First-principles data

At the RPBE-D3//r²SCAN+rVV10 level, MeCHO adsorbed on Si(100)-(2×1), with one OH and one H on each dimer, and every OH on the same side of the row (coverage 0.85 per nm², reacted: its O on 1 Si, 1 of its C on 1 Si, inserted into a surface bond, and in the surface 1 Si-Si bond opened) (remark: not checked against measurements; other products may be lower) shows an adsorption energy of the reacted state relative to the gas-phase molecule (negative if exothermic) of -1.31 eV.
At the rev-vdW-DF2//r²SCAN+rVV10 level, ClF3 on α-cristobalite SiO2(101) with 2.4 trimethylsiloxy and 2.4 OH groups per nm² (coverage 0.61 per nm², reacted: split into CH3Cl (with CH3 from the surface, unbound), CH3F (with CH3 from the surface, unbound) and 2 × F (on Si), 3 Cl-F bonds opened) (remark: not checked against measurements; one of several forms of this termination; other products may be lower) shows an adsorption energy of the reacted state relative to the gas-phase molecule (negative if exothermic) of -8.67 eV.
At the RPBE-D3//r²SCAN+rVV10 level, 2,2,6,6-tetramethyl-3,5-heptanedione (enol) adsorbed on hydroxylated monoclinic HfO2(-111), with 2.3 terminal OH and 2.3 bridging OH per nm² (coverage 0.57 per nm², reacted: split into C11H19O2 (on Hf) and H (on O), 1 O-H bond opened) (remark: not checked against measurements; other products may be lower) shows an adsorption energy of the reacted state relative to the gas-phase molecule (negative if exothermic) of -1.52 eV.